[PBE] Zr3Ni3Bi4 intermetallic in I-43d, non-spin-polarized: ΔEf = -0.34 eV/atom
[r2SCAN+U] LiV2F7 in C2/c: mean atomic volume = 11.2 Å^3/atom